{"formula": "Cu3Au-type CdPt3", "xc": "r2SCAN+rVV10", "remark": "doubtful: it includes the strain energy of another functional's geometry", "formation energy [eV/atom]": -0.2}
{"formula": "graphite (C)", "sg": "P63/mmc, #194", "case": "neutral V_C (site 1 of 2), 48-atom supercell, referenced to the pure elements", "xc": "rev-vdW-DF2", "formation energy [eV]": 8.0}
{"formula": "Al4Cu2Ni", "sg": "R3m, #160", "xc": "EAM (force field)", "lowest optical phonon at the zone centre (negative if imaginary) [cm⁻¹]": 52.36}
{"formula": "ZnAg3", "case": "(111) slab, approximately 9 Å thick", "xc": "WC", "remark": "doubtful", "density of states within about 0.2 eV of the Fermi level [states/eV per atom]": 0.338}
{"formula": "Sb2SeTe2", "sg": "R3m", "case": "sheet, 1 layer", "xc": "HSE06", "remark": "doubtful", "ionization energy [eV]": 5.2}
{"formula": "Al2Ti", "sg": "Cmcm, #63", "case": "(001)-oriented surface, slab thickness = 7.5 Å", "xc": "PBEsol", "surface energy [J/m2]": 1.9}
{"formula": "SnSi2Ge3", "sg": "Imm2, #44", "case": "(010)-oriented surface, 12.1 Å film with H-terminated surfaces", "xc": "PET-OMat-S (machine-learned potential)", "surface energy relative to the bulk and H2 molecules [J/m²]": 0.168}
{"formula": "Al2Ga3InN6", "sg": "P-4m2, #115", "case": "C_N (site 3 of 3), 16.7% C doping", "xc": "HSE06", "calculated gap between filled and empty levels [eV]": 0.000}
{"formula": "Cd2PdPt", "sg": "C2/m, #12", "case": "neutral Cd_Pt, 36 atoms per supercell", "xc": "PBE", "density of states within about 0.4 eV of the Fermi level [states/eV per atom]": 0.426}
{"formula": "Ni", "sg": "Fm-3m", "case": "Cd substituting for Ni, 1 in 27", "xc": "PBEsol", "density of states within about 0.4 eV of the Fermi level [states/eV per atom]": 1.478, "spin polarisation near the Fermi level [%]": -68.56, "net spin moment of the cell [μB]": 16.1, "largest spin moment on one atom [μB]": 0.707}
{"formula": "Ta", "sg": "Im-3m", "case": "(111) surface, 12.5 Å film", "xc": "LDA", "work function [eV]": 4.1, "expt.": "work function 4 eV (single crystal, (111) face, linear temperature fit extrapolated to 0 K, thermionic emission)"}
{"formula": "Hg4S2SeTe", "sg": "Cm, #8", "xc": "MACE-MPA-0 (machine-learned potential)", "lowest optical phonon at the zone centre (negative if imaginary) [cm⁻¹]": 18.30}